## isolated neutral Na–In atom pair, lowest electronic state found, spin-unrestricted
scalar-relativistic r2SCAN results
spin-squared expectation value ⟨S²⟩ at 1.8 Å: 2.01
spin-squared expectation value ⟨S²⟩ at 2 Å: 2.01
spin-squared expectation value ⟨S²⟩ at 2.2 Å: 2.01
spin-squared expectation value ⟨S²⟩ at 2.4 Å: 2.01
spin-squared expectation value ⟨S²⟩ at 2.6 Å: 2.01

## isolated neutral Be–Cu atom pair, lowest electronic state found, spin-unrestricted
scalar-relativistic r2SCAN results
spin-squared expectation value ⟨S²⟩ at 1.4 Å: 0.77
spin-squared expectation value ⟨S²⟩ at 1.5 Å: 0.77
spin-squared expectation value ⟨S²⟩ at 1.6 Å: 0.77
spin-squared expectation value ⟨S²⟩ at 1.8 Å: 0.77

## isolated neutral Ni–Cs atom pair, lowest electronic state found, spin-unrestricted
scalar-relativistic r2SCAN results
spin-squared expectation value ⟨S²⟩ at 0.7 Å: 0.75
spin-squared expectation value ⟨S²⟩ at 0.8 Å: 0.76
spin-squared expectation value ⟨S²⟩ at 0.9 Å: 0.76
spin-squared expectation value ⟨S²⟩ at 1 Å: 0.76
spin-squared expectation value ⟨S²⟩ at 1.1 Å: 0.75
spin-squared expectation value ⟨S²⟩ at 1.2 Å: 0.75

## isolated neutral Be–Sn atom pair, lowest electronic state found, spin-unrestricted
scalar-relativistic r2SCAN results
spin-squared expectation value ⟨S²⟩ at 1.5 Å: 2.04
spin-squared expectation value ⟨S²⟩ at 1.6 Å: 2.04
spin-squared expectation value ⟨S²⟩ at 1.8 Å: 2.06
spin-squared expectation value ⟨S²⟩ at 2 Å: 2.08
spin-squared expectation value ⟨S²⟩ at 2.2 Å: 2.12

## isolated neutral Rh–Bi atom pair, lowest electronic state found, spin-unrestricted
scalar-relativistic r2SCAN results
spin-squared expectation value ⟨S²⟩ at 0.9 Å: 2.01
spin-squared expectation value ⟨S²⟩ at 1 Å: 2.01
spin-squared expectation value ⟨S²⟩ at 1.1 Å: 2.01
spin-squared expectation value ⟨S²⟩ at 1.2 Å: 2.02
spin-squared expectation value ⟨S²⟩ at 1.3 Å: 2.08
spin-squared expectation value ⟨S²⟩ at 1.4 Å: 2.09

## isolated neutral In–I atom pair, lowest electronic state found, spin-unrestricted
scalar-relativistic r2SCAN results
spin-squared expectation value ⟨S²⟩ at 2.4 Å: 0.00

## isolated neutral Zn–La atom pair, lowest electronic state found, spin-unrestricted
scalar-relativistic r2SCAN results
spin-squared expectation value ⟨S²⟩ at 1.3 Å: 0.77
spin-squared expectation value ⟨S²⟩ at 1.4 Å: 0.77
spin-squared expectation value ⟨S²⟩ at 1.5 Å: 0.77
spin-squared expectation value ⟨S²⟩ at 1.6 Å: 0.77
spin-squared expectation value ⟨S²⟩ at 1.8 Å: 0.77
spin-squared expectation value ⟨S²⟩ at 2 Å: 3.76

## isolated neutral S–Cl atom pair, lowest electronic state found, spin-unrestricted
scalar-relativistic r2SCAN results
spin-squared expectation value ⟨S²⟩ at 0.45 Å: 0.75
spin-squared expectation value ⟨S²⟩ at 0.5 Å: 0.75
spin-squared expectation value ⟨S²⟩ at 0.6 Å: 0.75
spin-squared expectation value ⟨S²⟩ at 0.7 Å: 3.76
spin-squared expectation value ⟨S²⟩ at 0.8 Å: 3.76
spin-squared expectation value ⟨S²⟩ at 0.9 Å: 0.76

## isolated neutral Co–Cu atom pair, lowest electronic state found, spin-unrestricted
scalar-relativistic r2SCAN results
spin-squared expectation value ⟨S²⟩ at 1.2 Å: 0.00
spin-squared expectation value ⟨S²⟩ at 1.3 Å: 2.05
spin-squared expectation value ⟨S²⟩ at 1.4 Å: 2.11
spin-squared expectation value ⟨S²⟩ at 1.5 Å: 2.08
spin-squared expectation value ⟨S²⟩ at 1.6 Å: 2.06
spin-squared expectation value ⟨S²⟩ at 1.8 Å: 2.04

## isolated neutral Mg–Cd atom pair, lowest electronic state found, spin-unrestricted
scalar-relativistic r2SCAN results
spin-squared expectation value ⟨S²⟩ at 0.2 Å: 0.00
spin-squared expectation value ⟨S²⟩ at 0.25 Å: 0.00
spin-squared expectation value ⟨S²⟩ at 0.3 Å: 0.00
spin-squared expectation value ⟨S²⟩ at 0.35 Å: 0.00
spin-squared expectation value ⟨S²⟩ at 0.4 Å: 2.01
spin-squared expectation value ⟨S²⟩ at 0.45 Å: 2.01

## isolated neutral Co–Ni atom pair, lowest electronic state found, spin-unrestricted
scalar-relativistic r2SCAN results
spin-squared expectation value ⟨S²⟩ at 2 Å: 3.84

## an isolated pair of neutral Br atoms, lowest electronic state found, spin-unrestricted
scalar-relativistic r2SCAN results
spin-squared expectation value ⟨S²⟩ at 0.3 Å: 2.00
spin-squared expectation value ⟨S²⟩ at 0.35 Å: 2.00
spin-squared expectation value ⟨S²⟩ at 0.4 Å: 1.01
spin-squared expectation value ⟨S²⟩ at 0.45 Å: 2.01
spin-squared expectation value ⟨S²⟩ at 0.5 Å: 2.01
spin-squared expectation value ⟨S²⟩ at 0.6 Å: 6.01

## isolated neutral Cl–Ar atom pair, lowest electronic state found, spin-unrestricted
scalar-relativistic r2SCAN results
spin-squared expectation value ⟨S²⟩ at 0.45 Å: 0.75
spin-squared expectation value ⟨S²⟩ at 0.5 Å: 0.75
spin-squared expectation value ⟨S²⟩ at 0.6 Å: 0.75
spin-squared expectation value ⟨S²⟩ at 0.7 Å: 3.76
spin-squared expectation value ⟨S²⟩ at 0.8 Å: 0.75
spin-squared expectation value ⟨S²⟩ at 0.9 Å: 0.75

## isolated neutral Ta–Re atom pair, lowest electronic state found, spin-unrestricted
scalar-relativistic r2SCAN results
spin-squared expectation value ⟨S²⟩ at 0.45 Å: 0.00
spin-squared expectation value ⟨S²⟩ at 0.5 Å: 2.01
spin-squared expectation value ⟨S²⟩ at 0.6 Å: 2.00
spin-squared expectation value ⟨S²⟩ at 0.7 Å: 2.00
spin-squared expectation value ⟨S²⟩ at 0.8 Å: 0.94
spin-squared expectation value ⟨S²⟩ at 0.9 Å: 0.71

## isolated neutral Be–Fe atom pair, lowest electronic state found, spin-unrestricted
scalar-relativistic r2SCAN results
spin-squared expectation value ⟨S²⟩ at 0.8 Å: 2.02
spin-squared expectation value ⟨S²⟩ at 0.9 Å: 2.04
spin-squared expectation value ⟨S²⟩ at 1 Å: 2.06
spin-squared expectation value ⟨S²⟩ at 1.1 Å: 2.07
spin-squared expectation value ⟨S²⟩ at 1.2 Å: 2.15
spin-squared expectation value ⟨S²⟩ at 1.3 Å: 2.26

## an isolated pair of neutral C and O atoms, lowest electronic state found, spin-unrestricted
scalar-relativistic r2SCAN results
spin-squared expectation value ⟨S²⟩ at 0.25 Å: 2.00
spin-squared expectation value ⟨S²⟩ at 0.3 Å: 2.00
spin-squared expectation value ⟨S²⟩ at 0.35 Å: 0.22
spin-squared expectation value ⟨S²⟩ at 0.4 Å: 0.39
spin-squared expectation value ⟨S²⟩ at 0.45 Å: 0.00
spin-squared expectation value ⟨S²⟩ at 0.5 Å: 0.00